Computed values

Within MS1, tetragonal Cr-Rh-Sn compound CrRh6Sn (space group P4/mmm, #123) is found to have a density of states within about 0.2 eV of the Fermi level of 0.682 states/eV per atom, a spin polarisation near the Fermi level of 19.80 % and a largest spin moment on one atom of 2.015 μB.
tetragonal CsRb2TcO4 (cesium rubidium technetium oxide) (space group I-4, #82) was studied in PET-OMat-S (machine-learned potential), where its elastic constant C44 equals 7.24 GPa, its Poisson's ratio (Hill average) equals 0.364, its longitudinal speed of sound in a polycrystal equals 3.039 km/s, its transverse speed of sound in a polycrystal equals 1.404 km/s and its elastic Debye temperature equals 163.7 K.